When a Co dopant on a Ti site in anatase O2Ti (space group I41/amd, #141) (charge 0, spin 1/2, about C2v symmetry, nucleus: Ti with 6 O at 1.92 to 2.00 Å, 3.03 Å from the atom with the most spin, mean of 2 alike) is calculated with DD-PBE0 on HSE06 geometries (remark: not checked against measurements; a lower, rearranged state exists), the quadrupole coupling constant eQV_zz/h for titanium-47 is -10.7 MHz.
We ran r2SCAN on HSE06 geometries on a Co dopant on a Ti site in antiferrodistortive O3SrTi (charge 0, spin 1/2, about C1 symmetry, nucleus: Ti with 6 O at 1.89 to 2.04 Å, 3.89 Å from the atom with the most spin) (remark: not checked against measurements; some of the distortion may be the host's own) and found that its quadrupole coupling constant eQV_zz/h for titanium-47 is 6.02 MHz.